Computed values

dissociation of adsorbed C2H2 into 2 adsorbed CH on the Al-terminated Al3Ta(110) surface was studied in optB88-vdW//rev-vdW-DF2 (remark: not checked against measurements), where its reaction energy (each species adsorbed separately) equals 0.04 eV.
SiCl3* → SiCl2* + Cl* on the Si-terminated NiSi2(111) surface was studied in r²SCAN+rVV10//rev-vdW-DF2 (remark: not checked against measurements), where its reaction energy (each species adsorbed separately) equals 0.15 eV.
the reaction Ti(CH3NCH2)(N(CH3)2)* → Ti(N(CH3)2)* + CH3NCH2* on Si-terminated C54-TiSi2(111) was studied in RPBE//rev-vdW-DF2 (remark: this method puts whole depositions too far uphill), where its reaction energy (each species adsorbed separately) equals -0.33 eV.
Within r²SCAN+rVV10, the reaction O-[C5H13O2Si]* + Hf(MeCp)2Me(OMe) → O-Hf(MeCp)2(OMe)* + [C5H13O2Si]Me (Hf(MeCp)2Me(OMe) = methoxo(methyl)bis(methylcyclopentadienyl)hafnium) at a full inhibitor layer of trimethoxy(propyl)silane (bound by Si(nPr)(OMe)3 + H* → SiC5H13O2* + CH4O; 2.8 per nm²), less one molecule per cell, on amorphous SiO2 with 4.1 OH per nm² (1.45 nm² cell) (remark: not checked against measurements; a spectator ligand has slipped on or left its metal; one patch of a glass that a learned potential made; the slab has a lower form) is found to have a reaction energy (from the separated reactants to the adsorbed products) of 0.25 eV.
Within r²SCAN+rVV10//rev-vdW-DF2, the reaction CNH* → CN* + H* on Ru(0001) (remark: not checked against measurements) is found to have a reaction energy (each species adsorbed separately) of -0.31 eV.
loss of a C atom from CH3C* to the Ir(111) surface, leaving CH3* + C* was studied in r²SCAN+rVV10//rev-vdW-DF2 (remark: not checked against measurements), where its reaction energy (each species adsorbed separately) equals 0.88 eV.
Within r²SCAN+rVV10, the reaction MoO2Cl2 → MoOCl2* + O* (dissociative adsorption) on adsorbate-free Co(0001) (slab model with a 0.84 nm² lateral cell) (remark: not checked against measurements; other bonds change too) is found to have a reaction energy (from the separated reactants to the product) of -2.20 eV.
Within optB88-vdW//rev-vdW-DF2, Al(CH3)BrCl* → Al(CH3)Cl* + Br* on the Al-terminated Al3Ti(110) surface (remark: this method puts whole depositions too far uphill) is found to have a reaction energy (each species adsorbed separately) of 0.15 eV.
The etch step HBr(g) → Br (on 1 Ti) + H (on 1 O) (HBr splitting its H-Br bond, starting over Ti and O) on clean anatase TiO2(001) (periodic surface cell, 1.28 nm² in area) was studied in RPBE//r²SCAN+rVV10 (remark: not checked against measurements), where its reaction energy (from the separated reactants to the product) equals -1.69 eV.
Within optB88-vdW//r²SCAN+rVV10, the reaction C6H6O3P* + H* → PhPO3H2 at a full inhibitor layer of phenylphosphonic acid (bound by PhPO3H2 + OH* → PC6H6O3* + H2O; 3.6 per nm²) on amorphous Al2O3 surface bearing 7.2 OH groups per nm² (1.11 nm² of surface per supercell) (remark: r2SCAN+rVV10 missed its lab check on layers' densities and losses; one patch of a glass that a learned potential made; other bonds change too; the slab has a lower form) is found to have a reaction energy (to the adsorbed products) of 1.50 eV, a reaction energy (to the separated products) of 4.19 eV and a desorption energy of the gaseous product of 2.69 eV.
Within r²SCAN+rVV10, the reaction Si-O + H2 → Si-H + H-O of one molecule with one Si-O bond in borophosphosilicate glass (BPSG) with 3 B and 2 P atoms per 14 Si atoms (Si28B6P4O75 cell) (for cleavage of one 1.62 Å bond chosen for its low final-state energy, with attack on Si bound to 4 O and the leaving-group O joining 1 B and 1 Si at 121°) (remark: this method missed its lab check on reaction energies; the glass is a bond-switching model; other bonds change too; includes a lasting rearrangement of the glass) is found to have a reaction energy (from the free gas and the empty glass, negative if favourable) of 0.49 eV.
Within rev-vdW-DF2 on r²SCAN+rVV10 geometries, the reaction Si-Si + H2O → Si-OH + H-Si of one molecule with one Si-Si bond in SiOₓ glass (x = 1.75, simulated as Si40O70) (at one 2.35 Å bond picked for a low product and as typical, with the attacked Si bonded to 3 O and 1 Si, and the leaving Si to 3 O and 1 Si at angles of 102°, 103° and 132° to the bond) (remark: the same calculation in r2SCAN+rVV10 missed its lab check on reaction energies; the glass is a bond-switching model) is found to have a reaction energy (from the free gas and the empty glass, negative if favourable) of -0.35 eV.
CH3NH(a) → CH3(a) + NH(a) on the molybdenum (321) surface was studied in RPBE//rev-vdW-DF2 (remark: not checked against measurements), where its reaction energy (each species adsorbed separately) equals -0.76 eV.
Within r²SCAN+rVV10, the reaction SiCl2* → SiCl* + Cl* (decomposition of an adsorbed fragment; the group's Cl moves to a surface Si atom that is bonded to its site) bridging neighbouring atoms of two dimers in one row (Si and Si) on clean Si(001)-(2×1) apart from the reaction site (slab model with a 2.36 nm² lateral cell) (remark: not checked against measurements; a state with two lone dangling bonds may have a lower, spin-polarized form) is found to have a reaction energy of -0.25 eV.
The reaction Al-N + NH3 → Al-NH2 + H-N of one molecule with one Al-N bond in glassy AlN (one site picked for a low TS, d(Al–N) = 1.86 Å, CN(attacked Al) = 4 N, CN(leaving N) = 4 Al, ∠Al–N–Al = 86°, 107°, 162° to the bond) was studied in r²SCAN on r²SCAN+rVV10 geometries (remark: the same calculation in r2SCAN+rVV10 missed its lab check on reaction energies; a learned potential made the glass; other bonds change too; the search is unsure in glasses with a metal; the attacked bond doesn't fully break), where its reaction energy (from the free gas and the empty glass, negative if favourable) equals 0.03 eV.
the reaction SiCH3* → CH3* + Si* on Co/Si-terminated CoSi(100) precovered with 7.7 O per nm² (slab area 1.17 × 10⁻¹⁴ cm² per cell) was studied in optB88-vdW//rev-vdW-DF2 (remark: not checked against measurements; the surface itself rearranges; the layer rearranges into a lower form than its reference; the layer has a lower arrangement that the search missed), where its reaction energy (each species adsorbed separately) equals 0.28 eV.